Q: What does r²SCAN+rVV10 give for C20H34N6NiO4 (P-1)?
A: The C11 is 17.9 GPa, the C12 is 8.9 GPa, the C13 is 17.2 GPa, the C22 is 25.2 GPa, the C23 is 10.1 GPa and the C33 is 50.6 GPa.

Task: estimate the r²SCAN+rVV10 result for monoclinic Y4GeTe2S (P2/m).
Answer: C44 62.4 GPa, C55 61.8 GPa, C66 48.8 GPa, C15 -21.9 GPa, C25 21.6 GPa and C35 0.3 GPa

Task: estimate the r²SCAN+U+rVV10 result for Mo2OF8 (C2/m) (remark: elastically unstable).
Answer: C11 23.1 GPa, C12 7.6 GPa, C13 22.7 GPa, C22 30.1 GPa, C23 2.3 GPa and C33 101 GPa

Q: What does DFT (r2SCAN) give for orthorhombic Y6Ag5Sn (Immm)?
A: The C44 is 34.4 GPa, the C55 is 17.7 GPa and the C66 is 38.1 GPa.

Q: What does r²SCAN+rVV10 give for monoclinic RbCrP2Se3S4 (C2)?
A: The C46 is 1.0 GPa.

Q: What does DFT (r2SCAN) give for hexagonal ScMn3Ge2 (P6_3/mmc)?
A: The C11 is 143 GPa, the C12 is 100 GPa, the C13 is 43.3 GPa, the C33 is 130 GPa and the C44 is 32.3 GPa.

Task: estimate the r²SCAN+rVV10 result for orthorhombic RuC4O4 (ruthenium tetracarbonyl) (Ibam) (remark: elastically unstable).
Answer: C44 2.1 GPa, C55 3.5 GPa and C66 -0.7 GPa

Task: estimate the r²SCAN+rVV10 result for triclinic C11H14ClN3O2S (P-1).
Answer: C45 1.2 GPa, C46 0.1 GPa and C56 -1.1 GPa

Task: estimate the DFT (r2SCAN) result for Y2NiRh (Amm2).
Answer: C44 36.6 GPa, C55 43.9 GPa and C66 38.1 GPa

Q: What does DFT (r2SCAN) give for monoclinic Sr5CaO6 (C2/m)?
A: The C44 is 65.0 GPa, the C55 is 65.5 GPa, the C66 is 61.3 GPa, the C15 is -5.3 GPa, the C25 is 4.8 GPa and the C35 is -0.2 GPa.

Q: What does DFT (r2SCAN) give for CaMg3Pd (Cmmm)?
A: The C44 is 34.2 GPa, the C55 is 33.9 GPa and the C66 is 18.6 GPa.

Q: What does DFT (r2SCAN) give for rhombohedral BaMg(CO3)2 (barium magnesium carbonate) (R-3)?
A: The C11 is 199 GPa, the C12 is 66.9 GPa, the C13 is 45.0 GPa, the C33 is 73.7 GPa, the C44 is 20.6 GPa and the C14 is 11.1 GPa.